Simulation summary

formula; space group; theory; result
CaZrN2; R-3m; r²SCAN, averaged at 300 K; mean hole effective mass mh* 0.52 m₀
FeGa2Te4; I-4; r²SCAN+rVV10, averaged at 300 K; mean hole effective mass mh* 3.26 m₀
LiI3; R32; r²SCAN+D4, averaged at 300 K; mean hole effective mass mh* 1.17 m₀
AgSbCl6; R-3; r²SCAN+rVV10, averaged at 300 K; mean hole effective mass mh* 5.41 m₀
Sr2GaSbO6; R3; a calculation of effective masses (r²SCAN on HSE06's structure, without spin-orbit coupling); "mean hole effective mass mh* 4.25 m₀; conduction-band density of states effective mass 0.40 m₀; electron effective mass in the lightest direction 0.37 m₀; effective electron mass mn* in the direction of largest mass 0.50 m₀; CB to CB+1 separation ΔE at the CBM k-point 3.21 eV; density of states effective mass of holes mdh 15.40 m₀"
Sr3Mg2Cu2P4; P-3m1; PBE, averaged at 300 K; mean hole effective mass mh* 0.34 m₀
PbInBr3; R-3; r²SCAN, averaged at 300 K; mean hole effective mass mh* 0.943 m₀
LiBeSb; P63mc; r²SCAN+rVV10, without spin-orbit coupling, averaged at 300 K; mean hole effective mass mh* 0.23 m₀
La2CuFeO6; I4/m; r²SCAN+U, averaged at 300 K; mean hole effective mass mh* 0.54 m₀
PdIBr; Pc; r²SCAN+rVV10, averaged at 300 K; mean hole effective mass mh* 1.14 m₀
K2RhGaH6; Fm-3m; r²SCAN, averaged at 300 K; mean hole effective mass mh* 0.11 m₀
Sn2WO6; P3; r²SCAN+rVV10, averaged at 300 K; mean hole effective mass mh* 1.03 m₀
Li8CeO6; R-3; r²SCAN, averaged at 300 K; mean hole effective mass mh* 2.82 m₀
MgIn2Te4; I-42m; r²SCAN+rVV10, averaged at 300 K; mean hole effective mass mh* 0.56 m₀
SnWO4; C2/c; r²SCAN, averaged at 300 K; mean hole effective mass mh* 1.13 m₀
LiNi2CrO4; P2/m; r²SCAN+U, averaged at 300 K; mean hole effective mass mh* 1.48 m₀